DFT results

## Ca<sub>6</sub>Si<sub>2</sub>O [P2<sub>1</sub>/c, no. 14]
DFT (r2SCAN) results
modulus of rigidity (G): 30.8 GPa
modulus of elasticity: 72.0 GPa
Poisson's ratio σ: 0.17
theoretical density: 2.32 g/cm³
incompressibility K: 34.3 GPa
universal anisotropy index (5G_V/G<sub>R</sub> + K<sub>V</sub>/K<sub>R</sub> − 6): 0.45